Measurements on VSi2 (P6222) find a work function of 3.2 eV (298 K).
Q: What does r2SCAN give for a (101̄0)-oriented hexagonal VSi₂ surface (terminated by 2 Si over Si)?
A: The vacuum work function is 4.41 eV.